{"compound": "monoclinic ordered Al1.5Ga0.5O3", "space_group": "Cm, no. 8", "method": "GGA-PBE", "theoretical density [g/cm³]": 4.083, "mean NN distance [Å]": 1.812, "lattice constant a [Å]": 12.10, "lattice constant b [Å]": 2.984, "c-axis lattice parameter [Å]": 5.722, "angle β between the conventional lattice vectors a and c [°]": 103.7}
{"compound": "SnSi3O8", "space_group": "Immm", "method": "r²SCAN", "theoretical density [g/cm³]": 5.160, "mean NN distance [Å]": 1.799, "lattice constant a [Å]": 5.645, "lattice constant b [Å]": 6.039, "c-axis lattice parameter [Å]": 6.248, "mean separation ⟨d⟩ between tin and its 6 closest neighbors [Å]": 1.993}